DFT results

Sr3Ta4O12 (Im-3), neutral O vacancy, 38-atom cell | hybrid DFT (HSE06) | electronic density of states near the Fermi level (within about 0.4 eV) 0.168 states/eV per atom
La2Pt2NiPd7 (C2/m) | DFT-PBEsol | electronic density of states near the Fermi level (within about 0.4 eV) 0.787 states/eV per atom | polycrystalline shear modulus in the Voigt-Reuss-Hill approximation 60.66 GPa | polycrystalline Young's modulus (Hill) 161.7 GPa | max. Γ phonon freq. (computed cell) 277.1 1/cm | mixing enthalpy with respect to Cmmm LaPtPd4 and Cmmm LaPtNi4 2.904 meV/atom | Poisson's ratio from the Hill-averaged bulk and shear moduli 0.332